Task: estimate the Boltzmann equation in PET-MAD, on a structure that the potential relaxed and DFT didn't result for Mg₃Co₄Pt₃Au₁₃Rh₃O₂₆ (space group R3, No. 146) (temperature: 300, grain: 50).
Answer: share of the heat-carrying phonons' scattering that is by four-phonon collisions at 300 K by the Boltzmann equation in a learned potential 7.8 %, free path beyond which half of the heat is carried at 300 K by the Boltzmann equation in a learned potential 137.9 nm, lattice thermal conductivity along a at 300 K by the Boltzmann equation in a learned potential 11.85 W/(m K), lattice thermal conductivity along b at 300 K by the Boltzmann equation in a learned potential 11.85 W/(m K), lattice thermal conductivity along c at 300 K by the Boltzmann equation in a learned potential 19.39 W/(m K) and mean lattice thermal conductivity in grains of 50 nm at 300 K by the Boltzmann equation in a learned potential 4.93 W/(m K)

Task: estimate the Boltzmann equation in PET-MAD, on a structure that the potential relaxed and DFT didn't result for YCo3O6 (space group C2/c) (temperature: 300).
Answer: share of the heat-carrying phonons' scattering that is by four-phonon collisions at 300 K by the Boltzmann equation in a learned potential 3.7 %, free path beyond which half of the heat is carried at 300 K by the Boltzmann equation in a learned potential 29.3 nm, lattice thermal conductivity along a at 300 K by the Boltzmann equation in a learned potential 34.04 W/(m K), lattice thermal conductivity along b at 300 K by the Boltzmann equation in a learned potential 31.50 W/(m K) and lattice thermal conductivity along c at 300 K by the Boltzmann equation in a learned potential 11.10 W/(m K)